First-principles data

r2SCAN meta-GGA predicts that CdAg$_4$Sm [F$\bar{4}$3m, #216] (remark: 4f moments left out) has a net magnetic moment μ of 0.0 μB/atom.

r2SCANh gives Ge$_2$TeSe [R$\bar{3}$m, #166] a net magnetic moment μ of 0.0 μB/atom.

r2SCAN meta-GGA predicts that MgLi$_2$GeO$_4$ [Pmn2$_1$, #31] has a net magnetic moment μ of 0.0 μB/atom.

r2SCAN meta-GGA predicts that GaNi$_6$Si [Fm$\bar{3}$m, #225] has a net magnetic moment μ of 0.2 μB/atom.

B3LYP gives W$_8$MgBa$_7$O$_{32}$ [P1, #1] a net magnetic moment μ of 0.0 μB/atom.

r2SCAN meta-GGA predicts that In$_{15}$Ag$_{16}$AsSe$_{16}$S$_{16}$ [C2, #5] has a net magnetic moment μ of 0.0 μB/atom.

r2SCAN meta-GGA gives Ni$_3$Si [I4/mmm, #139] a net magnetic moment μ of 0.0 μB/atom.

r2SCAN meta-GGA predicts that AlZnPS [R3m, #160] has a net magnetic moment μ of 0.0 μB/atom.

r2SCANh gives Sr$_3$MgZr$_4$As$_8$O$_{32}$ [Cm, #8] a net magnetic moment μ of 0.0 μB/atom.

r2SCAN meta-GGA predicts that Ba$_4$O$_3$H$_2$ [Cmce, #64] has a net magnetic moment μ of 0.0 μB/atom.

r2SCAN+rVV10 predicts that FeZnSi$_2$O$_6$ [C2/c, #15] (remark: the magnetic order is undecided) has a net magnetic moment μ of 0.4 μB/atom.

r2SCAN meta-GGA gives antiperovskite Mn3CuN [Pm-3m] (remark: the magnetic order is undecided) a net magnetic moment μ of 2.1 μB/atom.

r2SCAN+rVV10 predicts that Hg$_3$Se$_2$S [Cc, #9] has a net magnetic moment μ of 0.0 μB/atom.

r2SCAN+rVV10 gives GaZn$_2$PN$_4$ [Pmn2$_1$, #31] a net magnetic moment μ of 0.0 μB/atom.

r2SCAN meta-GGA gives Rh$_4$Ni$_5$ [I4/mmm, #139] a net magnetic moment μ of 0.9 μB/atom.

HSEsol gives KGe$_3$As$_3$ [Pnma, #62] a net magnetic moment μ of 0.0 μB/atom.